α-arsenic telluride, point defect Moᵢ by DD-RSH-CAM (remark: this charge state isn't settled) => distance between Mo and its nearest neighbor As in the +4 charge state 2.59 Å, distance between Mo and its nearest neighbor As in the +3 charge state 2.53 Å, distance between Mo and its nearest neighbor As in the +1 charge state 2.56 Å, distance between Mo and its nearest neighbor As in the 0 charge state 2.57 Å